Computed values

monoclinic LaV(PO4)2 in C2 by r2SCAN+U => per-atom electron population of the occupied P(3p) states 1.0, occupied P 3p band center relative to the valence band maximum -6.71 eV, per-atom electron population of the occupied O(2p) states 5.0, occupied O 2p band center relative to the valence band maximum -4.43 eV
Mo3CrGa2C2 in P3m1 by r2SCAN => main component Vzz of the EFG tensor at Cr 1.39 ×10²¹ V/m², ηQ(Cr) 0.00, magnitude of the Cr quadrupole coupling constant 5.04 MHz, maximum chromium nuclear quadrupole resonance (NQR) frequency 2.52 MHz
orthorhombic SiSeS in Cmmm by r2SCAN+rVV10 => per-atom electron population of the occupied Si(3p) states 2.2, per-atom electron population of the occupied Se(4p) states 4.4, occupied Se 4p band center relative to the valence band maximum -2.30 eV, per-atom electron population of the occupied S(3p) states 4.5, occupied S 3p band center relative to the valence band maximum -2.85 eV
orthorhombic Cs2UAs2O9 in Pmmn by r2SCAN + SOC => spin splitting ΔEVB 0.00 meV, valence-band spin-splitting coefficient α 0.00 eV Å, conduction-band spin splitting 0.00 meV, coefficient α of the linear-in-k spin splitting in the conduction band 0.00 eV Å
BaZnSbF in P4/nmm by r2SCAN => color coordinate L* 66, CIE 1976 a* coordinate 3, yellowness (b*) -12, CIELAB chroma C* 12
La2CuSn in P21/m by r2SCAN => C46 -3.3 GPa
rhombohedral Sr3La4O9 in R3 by r2SCAN + SOC => spin splitting ΔEVB 5 meV, valence-band spin-splitting coefficient α 0.10 eV Å, conduction-band spin splitting 0.00 meV
rhombohedral CaLa2Cu2Al7 in R-3m by r2SCAN => volume per atom 20 Å3/atom
triclinic Cr3(PO4)2 in P-1 by r2SCAN+U => magnetic moment per atom 0.0 Bohr magnetons per atom
YCo3C in Pm-3m by r2SCAN => volume per atom 12 Å3/atom
Sr2Ag4AuGa3 in P-4m2 by r2SCAN => imaginary part of the interband dielectric function at 0.5 eV 79, imaginary part of the interband dielectric function at 0.75 eV 54, imaginary part of the interband dielectric function at 1 eV 36, imaginary part of the interband dielectric function at 1.25 eV 28, imaginary part of the interband dielectric function at 1.5 eV 19, imaginary part of the interband dielectric function at 2 eV 11
tetragonal Ce2PS in I41/amd by r2SCAN => color coordinate L* 56, CIE 1976 a* coordinate -1, yellowness (b*) -3, CIELAB chroma C* 3
BaMg2Ag4Zn in R-3m by r2SCAN => theoretical band gap 0.0 eV
triclinic CsAg2TiCl8 in P-1 by r2SCAN+rVV10 => energy above the ground-state hull 64 meV atom⁻¹, crystal binding energy relative to isolated atoms 3.31 eV per atom, ρ 3.49 g/cm³
Ir2TaAl in I4/mmm by r2SCAN => bulk elastic modulus 275 GPa
monoclinic Pd8Sn2Sb in C2/m by r2SCAN => per-atom electron population of the occupied Pd(4d) states 9.4, mean energy of the filled palladium 4d states measured from the Fermi level -2.90 eV, per-atom electron population of the occupied Sn(5s) states 1.4, mean energy of the filled tin 5s states measured from the Fermi level -8.12 eV, per-atom electron population of the occupied Sn(5p) states 2.5, mean energy of the filled tin 5p states measured from the Fermi level -3.94 eV
monoclinic Ca2PdSnO6 in P21/c by r2SCAN => splitting of the top two valence bands 0.00 eV
monoclinic Ca2Ru2Ga2C in C2/m by r2SCAN (remark: metallic, and in good metals electrons carry most of the heat) => Pugh's ductility index (B/G) 2.02, longitudinal speed of sound 4.74 km s⁻¹, transverse sound velocity 2.59 km s⁻¹, Debye-averaged speed of sound 2.89 km s⁻¹, ΘD 325 K, minimum lattice contribution to the thermal conductivity 0.79 W/mK
tetragonal La2CoRh4P3 in P-4m2 by r2SCAN => bulk elastic modulus 161 GPa
orthorhombic Sr5LaZn6 in Cmmm by r2SCAN => DOS at EF 0.64 per eV per atom
orthorhombic MgCr2Al10 in Cmcm by r2SCAN => DOS at EF 0.38 per eV per atom
tetragonal LaMg6Zn2 in P4/mmm by r2SCAN => real part of the dielectric function at 633 nm -17, ε2 at 633 nm 25
monoclinic Na3NpS4 in P2/c by HSE06 => theoretical band gap 1.1 eV
rhombohedral La3Ni2Zn7 in R-3m by r2SCAN => absorption cross section per unit volume of a small sphere in water from 400 to 700 nm 15 μm²/μm³, absorption cross section per unit volume of a small sphere in water from 700 to 1350 nm 4.4 μm²/μm³
Ti2SnC MAX phase in P63/mmc by r2SCAN => main component Vzz of the EFG tensor at Ti 2.31 ×10²¹ V/m², ηQ(Ti) 0.00, magnitude of the Ti quadrupole coupling constant 13.8 MHz, maximum titanium nuclear quadrupole resonance (NQR) frequency 2.95 MHz, main component Vzz of the EFG tensor at Sn -29.5 ×10²¹ V/m², ηQ(Sn) 0.00
hexagonal Ti2V3Ru in P63/mmc, 99Ru Mössbauer effect by r2SCAN => isomeric shift of ruthenium referred to Ru metal 0.41 mm/s, eQV_zz(Ru) 1.10 mm/s, main component Vzz of the EFG tensor at Ru 14.2 ×10²¹ V/m², ηQ(Ru) 0.00
monoclinic Rb3PuF7 in Cm by r2SCAN => modulus of the Pu atomic spin moment with SO coupling 3.38 μB, total spin moment (SOC included) 3.85 μB per formula unit
monoclinic K2Pd2NpSe4 in C2/m by r2SCAN+rVV10 => minimum palladium–selenium bond distance d_min 2.49 Å, minimum neptunium–selenium bond distance d_min 2.84 Å, minimum potassium–selenium bond distance d_min 3.32 Å
orthorhombic RbLiCmO3 in Cmcm by r2SCAN => mean net atomic charge of Rb from Bader analysis 0.84 e, mean net atomic charge of Li from Bader analysis 0.87 e, Bader partial charge averaged over Cm sites 2.19 e, mean net atomic charge of O from Bader analysis -1.30 e
hexagonal Ti2PtCuGa2 in P-6m2 by r2SCAN => plasma energy 3.74 eV, rms Fermi velocity ⟨v_F²⟩^(1/2) 4.50 ×10⁵ m/s, electrical resistivity times electron MFP 16.6 ×10⁻¹⁶ Ω m², plasma frequency along the direction where it is lowest 3.01 eV, largest principal value of ωp 4.88 eV, ρλ product along the best axis 10.4 ×10⁻¹⁶ Ω m²
tetragonal Sr2Mg4InSn3 in P-4m2 by r2SCAN => absorption cross section per unit volume of a small sphere in water from 400 to 700 nm 10 μm²/μm³, absorption cross section per unit volume of a small sphere in water from 700 to 1350 nm 7.5 μm²/μm³
monoclinic KTl3Br6 in P21/c by r2SCAN+rVV10 shifted to the HSE06 gap => n(0) 2.11, high-frequency dielectric constant ε∞ 4.45, optical constant n at 589 nm 2.32, long-wavelength Δn 0.095, refractive-index anisotropy at 589 nm 0.249, optical absorption edge at 1 μm⁻¹ (direct transitions only) 2.31 eV